Simulation summary

DFT (r2SCAN) run on LaRuSn3 (I4mm), (100) surface, 9.5 Å film finished: E_surf = 0.94 J/m2
DFT (PBEsol) run on Ti2V3Si4 (P21/c, monoclinic) finished: electronic density of states near the Fermi level (within about 0.4 eV) = 0.539 states/eV per atom, G_H = 119.8 GPa, modulus of elasticity (Hill average) = 294.7 GPa, Poisson's ratio (Hill) = 0.230, longitudinal wave speed c_L in a polycrystal = 8.323 km/s, polycrystalline shear wave velocity = 4.930 km/s
MS1 run on ZnVO3(001) surface (P-1, triclinic), 15.0 Å thick film finished: largest on-site spin moment = 1.006 μB
TASK run on KTlSe2(101) surface (I4/mcm, tetragonal), 13.2 Å thick film finished: electron affinity (EA) = 3.24 eV
DFT (r2SCAN) run on LiLa2RuO6 (P21/c), neutral La vacancy, 40-atom cell (remark: not the ground state) finished: average outward movement of the atoms coordinating the defect site = 0.151 angstrom, maximum atomic displacement in the host lattice = 0.204 angstrom
DFT (PBEsol) run on La14AlSn (P4/mmm, tetragonal), neutral vacant La site (Va(La)) (site 2 of 5), 32 atoms per supercell, pure elements as reference finished: E_form = 1.44 eV
r2SCAN+rVV10 run on SrTa2O6 (P-31m, trigonal) finished: ΔH_f = -3.29 eV per atom
SG4 run on Ag2GeS3 (Cmc21, orthorhombic), Ga replacing Ge (Ga(Ge)), 1 of 6 replaced (remark: doubtful: it includes the strain energy of another functional's geometry) finished: ΔE_sub = -0.38 eV
MACE-MPA-0 (machine-learned potential) run on ordered PbZr0.5Ti0.5O3 (Cm, monoclinic), neutral vacant Zr site (Va(Zr)), 40 atoms per supercell, pure elements as reference finished: E_form = 12.57 eV
DFT (PBEsol) run on HfPd6In (P4/mmm, tetragonal) (remark: doubtful: the average over energy may be far from the value at the Fermi level itself, and can even change the other way) finished: electronic density of states near the Fermi level (within about 0.4 eV) = 0.488 states/eV per atom
DFT-LDA run on B4 MgSe, Sn replacing Se (Sn(Se)), 1 of 24 replaced finished: net μ_spin per cell = 1.998 μB, largest on-site spin moment = 0.567 μB
DFT (r2SCAN) run on Ta4Nb4Mo (I4/mmm), (110) surface, 13.8 Å film finished: work function φ = 4.69 eV
DFT (PBEsol) run on Lu2Te3 (R-3), neutral Te vacancy, 30-atom cell, Te-rich finished: E_form = 3.78 eV
r2SCAN+D3(BJ) run on SiGeS4 (I41/a) finished: bulk modulus K = 35 GPa
DFT (r2SCAN) run on SrMg2Ag4 (I4/mmm, tetragonal) finished: unit-cell parameter a = 7.235 angstrom, lattice parameter c = 5.692 angstrom, crystal density = 6.328 g/cm^3, mean distance to the closest neighbouring atom = 2.859 angstrom, shortest interatomic distance = 2.796 angstrom
r2SCAN+D3(BJ) run on TiMoS4 (P-6m2), Nb substituting for Ti, 11.1% Nb finished: unit-cell parameter a = 3.244 angstrom, lattice parameter c = 12.15 angstrom, ⟨d⟩ from the doped site to its 6 NNs = 2.432 angstrom, relative change in volume per atom = 0.115 %
DFT (r2SCAN) run on InN(10-10) surface, 12.3 Å thick film finished: E_vac − E_VBM = 5.22 eV
DFT (PBEsol) run on BaSrCuGe(11-20) surface (R3m, rhombohedral), 8.6 Å thick film finished: electronic density of states near the Fermi level (within about 0.2 eV) = 0.750 states/eV per atom
DFT (r2SCAN) run on Sc2Zn(100) surface (Pnma, orthorhombic), 9.2 Å thick film finished: E_surf = 1.57 J/m2
DFT (PBEsol) run on Ba6Au2Al (Fmmm, orthorhombic) finished: elastic Debye temperature θ_D = 127.5 K
SOGGA run on CsO3(100) surface (P21/c, monoclinic), 11.6 Å thick film finished: electron affinity (EA) = 3.37 eV
DFT (PBEsol) run on PaCl4(001) surface (I41/amd, tetragonal), 5.6 Å thick film finished: mean distance to the closest neighbouring atom = 2.611 angstrom, z_max − z_min of the slab's atomic positions = 4.546 angstrom, shortest interatomic distance = 2.503 angstrom
DFT (r2SCAN) run on TiV2MoO10 (P4), neutral O vacancy (next to 1 Mo), 28-atom cell, from the pure elements finished: E_form = 4.05 eV
DFT (PBEsol) run on Ba2AuP (R-3m), (11-20) surface, 13.9 Å film finished: electron affinity (EA) = 2.80 eV
SCAN run on Hf2Bi3Sb3 (Cm, monoclinic) finished: electronic density of states near the Fermi level (within about 0.4 eV) = 0.463 states/eV per atom
DFT (PBEsol) run on Yb2MnSe4 (I41/amd) finished: largest on-site spin moment = 3.732 μB
hybrid DFT (HSE06) run on WCr4Ga (F-43m), Sb substituting for Cr, 1 in 16 finished: ΔE_sub = 0.88 eV
DFT (PBEsol) run on Fe2Nb2O7(010) surface (C2/m, monoclinic), 4.0 Å thick film finished: largest on-site spin moment = 3.314 μB
DFT (PBEsol) run on SrCaPt (F-43m), neutral Ca-on-Sr antisite, 48-atom cell, from the pure elements finished: E_form = -0.19 eV
r2SCAN+rVV10 run on Ru2CoNi2Al3 (R3m, rhombohedral), neutral vacant Co site (Va(Co)), 32 atoms per supercell, pure elements as reference (remark: doubtful: it includes the strain energy of another functional's geometry) finished: E_form = 1.33 eV
DFT (r2SCAN) run on Ti2FeIr (Fm-3m), (110) surface, 6.4 Å film (remark: doubtful) finished: work function φ = 4.44 eV
SevenNet-0 (machine-learned potential) run on ordered CuI0.25Cl0.75 (P-43m, cubic) finished: ΔH_f = -0.39 eV per atom